Q: What does PBE give for the Ba_K defect (6-fold site) in orthorhombic Rb2K2OBr2 [Imm2] (25% Ba doping)?
A: The a-axis length is 5.300 Å and the b-axis length is 5.542 Å.

Task: estimate the PW91 result for a neutral N interstitial in Ge2SiN4 [Cc] (28-atom cell).
Answer: total magnetization of the cell 1 Bohr magnetons and max. atomic spin moment m_s 0.389 Bohr magnetons

Q: What does PBE give for the H_N defect in rock-salt ZrN [Fm-3m] (1 out of 16)?
A: The D(E) averaged from about 0.4 eV below to about 0.4 eV above E_F is 0.327 states/eV per atom.

Task: estimate the PBE result for a (1 0 0) slab of tetragonal KZn2Ga2 [P4/nmm] (thickness t = 6.7 Å).
Answer: surface energy per unit area 0.46 J/m2

Task: estimate the HSE06@PBE result for a (0 0 1) slab of monoclinic InGaAlN3 [P21] (thickness t = 14.7 Å).
Answer: ionisation energy 6.98 eV

Task: estimate the PBEsol result for Pb5Se4Te [C2/m] (remark: doubtful: the gap is so narrow that the bands may be inverted).
Answer: m_h* (harmonic average over directions) 0.089 m0

Q: What does HSE06@PBE give for a nanosheet of orthorhombic BN [Fmm2] (1L)?
A: The ionisation energy is 6.64 eV.

Q: What does PBEsol give for the neutral Ag_i defect in trechmannite (AgAsS2) (supercell size: 24 atoms)?
A: The maximum displacement of a host atom from its unrelaxed position is 0.144 Å.